Computed values

1. InAlS3 (Cc): PET-OMAD-S (machine-learned potential) arithmetic mean of the Voigt and Reuss shear moduli 17.06 GPa, modulus of elasticity (Hill average) 42.01 GPa, highest zone-center phonon frequency of the computed cell 491.0 1/cm, Voigt-Reuss-Hill Poisson ratio ν$_{VRH}$ 0.231, longitudinal wave speed c$_{L}$ in a polycrystal 3.830 km/s, S-wave velocity of the polycrystalline material 2.264 km/s
2. Ga2Al2AsSb3 (Cm): PET-OMat-S (machine-learned potential) arithmetic mean of the Voigt and Reuss shear moduli 30.00 GPa, modulus of elasticity (Hill average) 74.97 GPa, Voigt-Reuss-Hill Poisson ratio ν$_{VRH}$ 0.250, empirically estimated Vickers hardness 4.530 GPa, longitudinal wave speed c$_{L}$ in a polycrystal 4.404 km/s, S-wave velocity of the polycrystalline material 2.544 km/s
3. Si3GeC2O2S2 (P1): MACE-MPA-0 (machine-learned potential) arithmetic mean of the Voigt and Reuss shear moduli 35.41 GPa, modulus of elasticity (Hill average) 83.90 GPa, highest zone-center phonon frequency of the computed cell 846.4 1/cm, ΔH$_{mix}$ relative to Ge$_{2}$COS (Cc) and Si$_{2}$COS (Cc) -4.521 meV per atom, Voigt-Reuss-Hill Poisson ratio ν$_{VRH}$ 0.185, longitudinal wave speed c$_{L}$ in a polycrystal 5.752 km/s
4. As1 Ga4 P3 (P$\bar{4}$3m, #215): GFN1-xTB (tight binding) arithmetic mean of the Voigt and Reuss shear moduli 34.61 GPa, modulus of elasticity (Hill average) 88.44 GPa, highest zone-center phonon frequency of the computed cell 307.6 1/cm, ΔH$_{mix}$ relative to GaAs (F$\bar{4}$3m) and GaP (F$\bar{4}$3m) -15.86 meV per atom, Voigt-Reuss-Hill Poisson ratio ν$_{VRH}$ 0.278, empirically estimated Vickers hardness 5.227 GPa
5. cubic perovskite strontium tin oxide: PET-OMAD-S+D3(BJ) (machine-learned potential) arithmetic mean of the Voigt and Reuss shear moduli 95.91 GPa, modulus of elasticity (Hill average) 239.5 GPa, C$_{11}$ 319.8 GPa, C$_{12}$ 78.44 GPa, C$_{44}$ 82.20 GPa, Voigt-Reuss-Hill Poisson ratio ν$_{VRH}$ 0.249
6. Nb1 O8 Sc2 Ta1 (P2, #3): SevenNet-0 (machine-learned potential) arithmetic mean of the Voigt and Reuss shear moduli 60.69 GPa, modulus of elasticity (Hill average) 162.2 GPa, highest zone-center phonon frequency of the computed cell 781.6 1/cm, Voigt-Reuss-Hill Poisson ratio ν$_{VRH}$ 0.336, longitudinal wave speed c$_{L}$ in a polycrystal 6.596 km/s, S-wave velocity of the polycrystalline material 3.277 km/s
7. Ge1 Si1 (Fm$\bar{3}$m, #225): PET-OMAD-S (machine-learned potential) arithmetic mean of the Voigt and Reuss shear moduli 39.01 GPa, modulus of elasticity (Hill average) 102.1 GPa, C$_{11}$ 201.9 GPa, C$_{12}$ 32.10 GPa, C$_{44}$ 21.77 GPa, Voigt-Reuss-Hill Poisson ratio ν$_{VRH}$ 0.308
8. Ni2GeSi (Pmm2): MACE-MPA-0 (machine-learned potential) arithmetic mean of the Voigt and Reuss shear moduli 54.73 GPa, modulus of elasticity (Hill average) 147.1 GPa, C$_{11}$ 169.8 GPa, C$_{12}$ 145.1 GPa, C$_{13}$ 112.1 GPa, C$_{33}$ 384.6 GPa
9. Br2 Cd1 Cl4 Cs2 Pb1 (P4/mmm, #123): PET-OMat-S (machine-learned potential) arithmetic mean of the Voigt and Reuss shear moduli 9.83 GPa, modulus of elasticity (Hill average) 25.93 GPa, C$_{11}$ 41.52 GPa, C$_{12}$ 22.27 GPa, C$_{13}$ 11.08 GPa, C$_{33}$ 43.93 GPa
10. wolfram: PET-MAD-S 1.6 (machine-learned potential) arithmetic mean of the Voigt and Reuss shear moduli 125.8 GPa, modulus of elasticity (Hill average) 319.9 GPa, C$_{11}$ 410.2 GPa, C$_{12}$ 145.5 GPa, C$_{44}$ 121.5 GPa [experimental value: shear modulus 150 GPa, Young's modulus 411 GPa (fiber), C11 522 GPa, C12 204.95 GPa (bcc), C44 160.83 GPa (cubic, single crystal, 297 K)]
11. Ir1 Ni1 Si1 (P$\bar{6}$2m, #189): PET-OMat-S (machine-learned potential) arithmetic mean of the Voigt and Reuss shear moduli 75.42 GPa, modulus of elasticity (Hill average) 204.7 GPa, C$_{11}$ 312.2 GPa, C$_{12}$ 199.1 GPa, C$_{13}$ 198.6 GPa, C$_{33}$ 329.5 GPa
12. Au1 Cu3 Sn4 (C2/m, #12): PET-OMat-S (machine-learned potential) arithmetic mean of the Voigt and Reuss shear moduli 30.61 GPa, modulus of elasticity (Hill average) 80.99 GPa, Voigt-Reuss-Hill Poisson ratio ν$_{VRH}$ 0.323, longitudinal wave speed c$_{L}$ in a polycrystal 3.671 km/s, S-wave velocity of the polycrystalline material 1.877 km/s, elastic Debye temperature θ$_{D}$ 228.4 K
13. Ga2 In5 Sb7 (R3m, #160): SevenNet-0 (machine-learned potential) arithmetic mean of the Voigt and Reuss shear moduli 12.70 GPa, modulus of elasticity (Hill average) 34.18 GPa, C$_{11}$ 54.10 GPa, C$_{12}$ 28.45 GPa, C$_{13}$ 27.06 GPa, C$_{33}$ 58.49 GPa
14. N2 Nb1 Ta1 (Pmc2$_{1}$, #26): PET-OMAD-S (machine-learned potential) arithmetic mean of the Voigt and Reuss shear moduli 62.72 GPa, modulus of elasticity (Hill average) 172.6 GPa
15. Ga1 In1 N2 (P$\bar{4}$m2, #115): SevenNet-l3i5+D3(BJ) (machine-learned potential) arithmetic mean of the Voigt and Reuss shear moduli 65.50 GPa, modulus of elasticity (Hill average) 171.9 GPa, ΔH$_{mix}$ relative to InN (F$\bar{4}$3m) and GaN (F$\bar{4}$3m) 42.05 meV per atom, Voigt-Reuss-Hill Poisson ratio ν$_{VRH}$ 0.312, longitudinal wave speed c$_{L}$ in a polycrystal 6.070 km/s, S-wave velocity of the polycrystalline material 3.171 km/s
16. Be3 S1 Te3 Zn1 (R3m, #160): MACE-MPA-0+D3(BJ) (machine-learned potential) arithmetic mean of the Voigt and Reuss shear moduli 33.42 GPa, modulus of elasticity (Hill average) 85.57 GPa, C$_{11}$ 109.8 GPa, C$_{12}$ 37.62 GPa, C$_{13}$ 39.82 GPa, C$_{33}$ 132.5 GPa
17. N2 V1 W1 (Pmm2, #25): PET-MAD-S 1.6 (machine-learned potential) arithmetic mean of the Voigt and Reuss shear moduli 178.6 GPa, modulus of elasticity (Hill average) 450.9 GPa, Voigt-Reuss-Hill Poisson ratio ν$_{VRH}$ 0.263
18. Al1 As6 Ga1 In4 (C222, #21): PET-MAD-S 1.6 (machine-learned potential) arithmetic mean of the Voigt and Reuss shear moduli 29.97 GPa, modulus of elasticity (Hill average) 76.81 GPa, highest zone-center phonon frequency of the computed cell 325.5 1/cm, ΔH$_{mix}$ relative to In$_{2}$GaAs$_{3}$ (I$\bar{4}$m2) and In$_{2}$AlAs$_{3}$ (I$\bar{4}$m2) 0.970 meV per atom
19. Al1 N2 Sc1 (P4/mmm, #123): GGA-PBEsol arithmetic mean of the Voigt and Reuss shear moduli 177.7 GPa, modulus of elasticity (Hill average) 422.8 GPa, Voigt-Reuss-Hill Poisson ratio ν$_{VRH}$ 0.190, longitudinal wave speed c$_{L}$ in a polycrystal 10.55 km/s, S-wave velocity of the polycrystalline material 6.527 km/s, elastic Debye temperature θ$_{D}$ 996.4 K
20. Cd1 Cl4 Mg1 (C2/m, #12): SevenNet-l3i5+D3(BJ) (machine-learned potential) arithmetic mean of the Voigt and Reuss shear moduli 11.26 GPa, modulus of elasticity (Hill average) 28.69 GPa, Voigt-Reuss-Hill Poisson ratio ν$_{VRH}$ 0.274
21. Mo1 P3 Ta1 W1 (P3m1, #156): PET-OMat-S (machine-learned potential) arithmetic mean of the Voigt and Reuss shear moduli 136.9 GPa, modulus of elasticity (Hill average) 338.1 GPa, C$_{11}$ 324.4 GPa, C$_{12}$ 117.5 GPa, C$_{13}$ 145.6 GPa, C$_{33}$ 489.6 GPa
22. scandium orthoaluminate (R$\bar{3}$, #148): MACE-MPA-0 (machine-learned potential) arithmetic mean of the Voigt and Reuss shear moduli 96.56 GPa, modulus of elasticity (Hill average) 248.8 GPa, C$_{11}$ 347.3 GPa, C$_{12}$ 151.4 GPa, C$_{13}$ 111.0 GPa, C$_{33}$ 326.0 GPa [experimental value: ScAlO3 (perovskite, Pnma): shear modulus 140 GPa (isotropic aggregate value)]
23. Ta1 Ti1 W2 (Cmm2, #35): SevenNet-0 (machine-learned potential) arithmetic mean of the Voigt and Reuss shear moduli 29.86 GPa, modulus of elasticity (Hill average) 85.37 GPa, Voigt-Reuss-Hill Poisson ratio ν$_{VRH}$ 0.430, longitudinal wave speed c$_{L}$ in a polycrystal 4.040 km/s, S-wave velocity of the polycrystalline material 1.419 km/s, elastic Debye temperature θ$_{D}$ 187.9 K
24. Ag1 Cd1 In1 (Fmmm, #69): SevenNet-l3i5 (machine-learned potential) arithmetic mean of the Voigt and Reuss shear moduli 6.85 GPa, modulus of elasticity (Hill average) 19.56 GPa, Voigt-Reuss-Hill Poisson ratio ν$_{VRH}$ 0.427, longitudinal wave speed c$_{L}$ in a polycrystal 2.555 km/s, S-wave velocity of the polycrystalline material 0.912 km/s, elastic Debye temperature θ$_{D}$ 109.2 K